Computed values

| Compound | Space group | System | Functional | ¹⁷O isotropic hyperfine coupling constant [MHz] | ¹⁷O dipolar hyperfine coupling T (A∥ = a_iso + 2T) [MHz] | Electric quadrupole interaction constant eQV_zz/h of O-17 [MHz] | Voronoi spin population of the atom [electrons] |
|---|---|---|---|---|---|---|---|
| alpha-quartz SiO2 | P3221 | B_Si, charge 0, spin 1/2, about C1 symmetry, nucleus: O with 1 Si at 1.66 Å, with the most spin | PBEsol on HSE06 geometries | -21.8 | -118 | -13.4 | 0.816 |
| monoclinic HfO2 | P21/c | (Ti_Hf + V_O) complex, charge 0, spin 1, on the O site with 3 Hf at a mean 2.08 Å, about C1 symmetry, nucleus: O with 4 Hf at 2.12 to 2.32 Å, 4.33 Å from the atom with the most spin | PBEsol on HSE06 geometries | -4.35 | -1.62 | -0.91 | 0.055 |